Simulation summary

Cr adatom on free-standing 1H-WS$_{2}$ monolayer with a W monovacancy / rev-vdW-DF2 on r2SCAN+rVV10 geometries (remark: the same calculation in r2SCAN+rVV10 missed its lab check) / E$_{b}$ at the lowest-energy site, relative to the free atom (positive = bound) 10.37 eV / energy relative to an adatom on the pristine sheet at its deepest site -9.29 eV
single Mg atom on free-standing graphene with a six-atom hole (one ring) / rev-vdW-DF2 on r2SCAN+rVV10 geometries (remark: the same calculation in r2SCAN+rVV10 missed its lab check) / E$_{b}$ at the lowest-energy site, relative to the free atom (positive = bound) 4.76 eV / energy relative to an adatom on the pristine sheet at its deepest site -4.61 eV
cubic Al in Fm$\bar{3}$m, cubic, H_i-O_i defect pair, 108-site supercell, 2.64 Å apart, sharing 1 host neighbour, H beside 4 Al, O beside 4 Al / RPBE on rescaled r2SCAN geometries (remark: not checked against measurements; takes r2SCAN's k-mesh correction, which is too large for this functional) / binding energy (positive for attraction) 0.060 eV
single Cr atom on freestanding 1H-MoS$_{2}$ monolayer with one S vacancy in the top S layer / RPBE on r2SCAN+rVV10 geometries (remark: the same calculation in r2SCAN+rVV10 missed its lab check) / E$_{b}$ at the lowest-energy site, relative to the free atom (positive = bound) 2.32 eV / energy at the penetration transition state, referenced to the free atom 1.10 eV / energy relative to an adatom on the pristine sheet at its deepest site -1.49 eV / saddle-point energy for permeation through the sheet, relative to an adatom on the pristine sheet 1.93 eV
cubic Cu in Fm$\bar{3}$m, cubic, Mg-S complex formed by replacing two Cu atoms with one Mg and one S, 108-site supercell, 2.63 Å apart, on lattice sites 2.53 Å apart, sharing 4 host neighbours / DFT-r2SCAN (remark: this method missed its lab check on indium's pairs in Cu and Ag) / binding energy (positive for attraction) 0.187 eV
Mo adatom on a free-standing 1H-WS$_{2}$ monolayer with two neighbouring V_S2 column vacancies, top and bottom S missing in each / r2SCAN+rVV10 (remark: this method missed its lab check) / E$_{b}$ at the lowest-energy site, relative to the free atom (positive = bound) 4.10 eV / energy at the penetration transition state, referenced to the free atom -1.90 eV / energy change on moving one Mo atom from the bulk to its most stable site 1.89 eV / ΔE$_{TS}$ for passing through the sheet (ref. bulk Mo) 4.09 eV / energy relative to an adatom on the pristine sheet at its deepest site -3.29 eV / saddle-point energy for permeation through the sheet, relative to an adatom on the pristine sheet -1.09 eV
one Ni atom on free-standing graphene with a Stone-Wales defect / RPBE on r2SCAN+rVV10 geometries (remark: the same calculation in r2SCAN+rVV10 missed its lab check) / E$_{b}$ at the lowest-energy site, relative to the free atom (positive = bound) 1.24 eV / energy at the penetration transition state, referenced to the free atom 2.00 eV / energy relative to an adatom on the pristine sheet at its deepest site -0.48 eV / saddle-point energy for permeation through the sheet, relative to an adatom on the pristine sheet 2.76 eV
one Nb atom on free-standing monolayer 1H-WS2 with one S vacancy in the upper face / r2SCAN+rVV10 (remark: this method missed its lab check) / E$_{b}$ at the lowest-energy site, relative to the free atom (positive = bound) 5.26 eV / energy at the penetration transition state, referenced to the free atom -0.53 eV / energy change on moving one Nb atom from the bulk to its most stable site 1.50 eV / ΔE$_{TS}$ for passing through the sheet (ref. bulk Nb) 6.24 eV / energy relative to an adatom on the pristine sheet at its deepest site -3.19 eV / saddle-point energy for permeation through the sheet, relative to an adatom on the pristine sheet 1.54 eV
single Cu adatom on free-standing pristine monolayer 1H-MoS$_{2}$ under 4% biaxial tensile strain / rev-vdW-DF2 on r2SCAN+rVV10 geometries (remark: the same calculation in r2SCAN+rVV10 missed its lab check) / E$_{b}$ at the lowest-energy site, relative to the free atom (positive = bound) 1.71 eV / energy at the penetration transition state, referenced to the free atom 0.96 eV
Mo adatom on a free-standing 1H-MoS$_{2}$ monolayer with two neighbouring V_S2 column vacancies, top and bottom S missing in each / r2SCAN+rVV10 (remark: this method missed its lab check) / E$_{b}$ at the lowest-energy site, relative to the free atom (positive = bound) 4.87 eV / energy change on moving one Mo atom from the bulk to its most stable site 1.12 eV / energy relative to an adatom on the pristine sheet at its deepest site -3.69 eV
one Pd atom on free-standing monolayer 1H-MoS2 with two S vacancies, one in each face and as close as they can be / r2SCAN+rVV10 (remark: this method missed its lab check) / E$_{b}$ at the lowest-energy site, relative to the free atom (positive = bound) 4.32 eV / energy at the penetration transition state, referenced to the free atom -0.49 eV / energy change on moving one Pd atom from the bulk to its most stable site 0.12 eV / ΔE$_{TS}$ for passing through the sheet (ref. bulk Pd) 3.95 eV / energy relative to an adatom on the pristine sheet at its deepest site -1.67 eV / saddle-point energy for permeation through the sheet, relative to an adatom on the pristine sheet 2.16 eV
single Pd atom on suspended h-BN monolayer with a tetravacancy centred on one N whose 6 edge atoms are substituted by O / r2SCAN+rVV10 (remark: this method missed its lab check; a site away from the opening is lower) / E$_{b}$ at the lowest-energy site, relative to the free atom (positive = bound) 0.81 eV / energy change on moving one Pd atom from the bulk to its most stable site 3.63 eV / energy relative to an adatom on the pristine sheet at its deepest site 0.48 eV